H/Ge(110) surface, H-covered everywhere but the reaction site, reaction GeH3* → GeH* + H2(g) (elimination from an adsorbed fragment; the group's H leaves with one of its own H atoms) at two bonded surface atoms (Ge-GeH3 and Ge-H), 1.36 nm² cell / r²SCAN+rVV10 (remark: the saddle covers only part of the step; the surface rearranged as it relaxed) / zero-point correction to the activation barrier -0.12 eV